Computed values

At the PBEsol level, Sc3Ge4 (space group Cmcm) (wavelength: 633, thickness: 10) shows a yellowness (b*) of -1, a CIELAB chroma of 1, a total solar absorptance of a smooth, flat surface of 44 %, a visible light transmittance of a film 10 nm thick of 22 %, a width of the hyperbolic energy window of 0.00 eV and a reflectivity difference ΔR between polarisations at λ = 633 nm of 6 points. At the r2SCAN level, a (112̄1)-oriented surface of hexagonal ScInO₃ (scandium indium oxide) (space group P6₃cm, no. 185) shows a surface energy σ of 1.17 J/m2.